CdZn2S3(100) surface in No. 44, film thickness 7.7 Å
functional: r2SCAN+D4
surface energy: 0.60 J/m²

Rb2Li2ZnCdSe4 in C222
functional: hybrid DFT (HSE06)
formation energy: -1.19 eV per atom